formula	space group	theory	remark	result
PdNiIn	#129	HSE	-	wavenumber of the lowest-lying optical phonon at the Brillouin zone centre (negative if imaginary) 61.19 cm^-1
La3Sb2Te	P-3m1	r²SCAN	-	bulk modulus 56 GPa
Ag5Cu4	#139	GGA-PBEsol	doubtful: two programs disagree under PBEsol	average volume per atom 14 Å^3/atom
Mg3La3Zn2Al	#189	r²SCAN	-	intrinsic resistivity at 300 K 124 μΩ-cm
NbAl2	#191	DFT-LDA	-	average volume per atom 16 Å^3/atom
SnHg3SeTe3	R3m	PET-OMAD-S (machine-learned potential)	without LO-TO splitting	highest optical phonon frequency at Γ 140 cm^-1
NbPdSi	#62	DFT-LDA	-	calculated band gap Eg 0.0 eV
Dy4Pt4BiSb3	#215	PET-OMat-S (machine-learned potential)	-	E_f -1.2 eV/atom